r²SCAN gives Mg8CuAg2 (C2/m, #12) an enthalpy of formation of -0.1 eV/atom.
r²SCAN+rVV10 predicts that Ba5CaTe6 (C2/m) has an enthalpy of formation of -2.1 eV/atom.
r²SCAN predicts that V2Rh5Pt5 (C2/m, #12) has an enthalpy of formation of -0.4 eV/atom.
r²SCAN+rVV10 predicts that C16H22N8O (C2, #5) has an enthalpy of formation of -0.1 eV/atom.
r²SCAN predicts that Fe5Ge3 (C2/c) has an enthalpy of formation of 0.0 eV/atom.
r²SCAN gives Nd2Ir7 (R-3m, #166) an enthalpy of formation of -0.5 eV/atom.
r²SCAN predicts that MoMnAl (I4mm, #107) has an enthalpy of formation of -0.1 eV/atom.
r²SCAN predicts that La2IrPdAu (P4/nmm, #129) has an enthalpy of formation of -0.8 eV/atom.
r²SCAN+rVV10 gives AgCuHgSnTe4 (I-4, #82) an enthalpy of formation of -0.2 eV/atom.
r²SCAN+rVV10 predicts that Tl2YNpCl8 (P2/m, #10) has an enthalpy of formation of -2.1 eV/atom.
r²SCAN predicts that Sc5Ru3 (P4/mmm) has an enthalpy of formation of -0.5 eV/atom.
r²SCAN+rVV10 predicts that C12H8Br2CuN2O5 (P-1, #2) has an enthalpy of formation of -0.3 eV/atom.
r²SCAN gives CaMg3 (P63/mmc, #194) an enthalpy of formation of 0.0 eV/atom.
r²SCAN gives Pd3AgSe (Pa-3, #205) an enthalpy of formation of -0.2 eV/atom.
r²SCAN predicts that BaLaZnAmO5 (Fmmm, #69) has an enthalpy of formation of -2.9 eV/atom.
r²SCAN predicts that SrPdScSe3 (Cmcm, #63) has an enthalpy of formation of -1.6 eV/atom.
r²SCAN predicts that Y2Cu3Zn4Al (P-4m2, #115) has an enthalpy of formation of -0.3 eV/atom.
r²SCAN predicts that La2NpHfN4 (P2/m, #10) has an enthalpy of formation of -1.7 eV/atom.
r²SCAN gives Co3CuGa4 (P4/mmm, #123) an enthalpy of formation of -0.1 eV/atom.
r²SCAN gives SrAu2ZnIn (I-4m2) an enthalpy of formation of -0.6 eV/atom.
r²SCAN gives BaCa7Mg5 (Imm2, #44) an enthalpy of formation of 0.0 eV/atom.
r²SCAN gives K3MnCrO8 (R3m, #160) an enthalpy of formation of -1.9 eV/atom.
r²SCAN predicts that chromium metal (Im-3m, #229) has an enthalpy of formation of 0.0 eV/atom.
r²SCAN+U gives RbNp2F8 (C2/m) an enthalpy of formation of -3.9 eV/atom.
r²SCAN gives LaPu4S5 (C2/m) an enthalpy of formation of -2.2 eV/atom.
r²SCAN gives LaMgIn2 (Cmcm, #63) an enthalpy of formation of -0.5 eV/atom.
r²SCAN+rVV10 predicts that CeCuBr6 (C2/m, #12) has an enthalpy of formation of -1.2 eV/atom.
r²SCAN predicts that BaCu2GaAl2 (Cmcm, #63) has an enthalpy of formation of -0.3 eV/atom.
r²SCAN gives Ta2Pt9Zn (P4/mmm) an enthalpy of formation of -0.7 eV/atom.
r²SCAN gives Cs2Zn2O3 (C2/m, #12) an enthalpy of formation of -1.5 eV/atom.
r²SCAN+rVV10 gives C9H14F5PSe (P-1, #2) an enthalpy of formation of -0.5 eV/atom.
r²SCAN+rVV10 gives Tl3MnSb2Te6 (C2/m) an enthalpy of formation of -0.3 eV/atom.